Computed values

L12 FePd3, Re_Pd center, 1 of 24 replaced
functional: PET-OMat-S (machine-learned potential)
substitution energy E_sub: 0.93 eV

PbGeGa2F10 (C2)
functional: HLE17
average electron effective mass: 0.72 m0

monoclinic cobalt chromium selenide CoCr2Se4 (110) (C2/m), thickness t = 6.8 Å
functional: DFT-PBEsol
remark: doubtful
magnetic moment per atom: 0.64 μB per atom

orthorhombic Ir2Ni intermetallic (Immm), (010) facet, thickness t = 12.9 Å
functional: DFT-PBEsol
computed band gap Eg: 0.00 eV

trigonal hafnium zirconium titanium nitride Hf2ZrTiN4 (P3m1), C_N center (next to 6 Hf), 1 of 16 replaced
functional: DFT-PBEsol
substitution energy E_sub: 2.10 eV

rhombohedral F6KP (11-20) (R-3), thickness t = 3.7 Å
functional: DFT-r2SCAN
specific surface energy: 0.13 J/m2

orthorhombic AsIn2P (Pmm2), neutral V_P center (site 2 of 3), 32 atoms per supercell
functional: N12
remark: doubtful
net spin magnetic moment per cell: 0.000 μ_B
largest atomic spin magnetic moment: 0.000 μ_B

trigonal lithium manganese oxide Li14Mn2O9 (P-3)
functional: DFT-HSE06
computed band gap Eg: 3.94 eV

hexagonal zirconium iridium phosphide ZrIrP (10-10) (P-62m), thickness t = 16.6 Å
functional: DFT-r2SCAN
specific surface energy: 2.10 J/m2

trigonal cadmium mercury telluride CdHgTe2 (11-20) (P3m1), thickness t = 6.9 Å
functional: r2SCAN+rVV10
computed direct band gap: 1.690 eV

Sc5CN4 (I4/m), neutral Sc vacancy (next to 2 C and 4 N), 30-atom cell
functional: TM
DOS near EF (about ±0.4 eV): 0.406 states/eV per atom

tetragonal yttrium gallium silicide Y2GaSi2 (P4/mbm), neutral Y_Ga center, supercell size: 30 atoms, reference: pure elements
functional: DFT-r2SCAN
remark: doubtful
defect formation energy: 0.16 eV